With HSEsol, we obtain for neutral antisite Al on the Cu sublattice in 2H-copper(I) aluminate ((0001)-oriented, in-plane biaxial strain of -2.4%, supercell size 32 atoms) a calculated maximum bandgap in the neighbourhood of the Fermi energy of 1.112 eV.